formula, space group, case, method, remark, result
C6Cl4O2, "P21/c, #14", +3% (001) biaxial strain, CHGNet 0.3.0+D3(BJ) (machine-learned potential), doubtful: it relaxed to a cell whose proportions differ from the given one's by over 8%, "mean in-plane stress, positive in tension 0.236 GPa"
Au5Sn, R32, -1.5% biaxial strain in the (0001) plane, HSE06, -, "mean in-plane stress, positive in tension -2.967 GPa"
HgAsSb, P3m1, +2% biaxial strain in the (0001) plane, HSE06, -, "mean in-plane stress, positive in tension 0.256 GPa"
Sr2Zn3Ga4Si, P-4m2, "+1.6% biaxial strain in the (001) plane, other dimensions held", r²SCAN, -, "mean in-plane stress, positive in tension 2.018 GPa"
monoclinic copper germanium sulfide, -, -3% (100) biaxial strain, GGA-PBEsol, -, "mean in-plane stress, positive in tension -5.263 GPa; hole mass (harmonic mean over directions) 0.356 m_e"
Sb2InSn, "P4/mmm, #123", -3% (001) biaxial strain, PBEsol+D3(BJ)-ATM+SOC, -, "mean in-plane stress, positive in tension -6.602 GPa"
InBi (indium bismuthide), "P4/nmm, #129", +2.4% (110) biaxial strain, mBEEF, -, "mean in-plane stress, positive in tension 0.931 GPa"
Ru3PtAl4, R-3m, +1.5% biaxial strain in the (0001) plane, r²SCAN, -, "mean in-plane stress, positive in tension 6.310 GPa"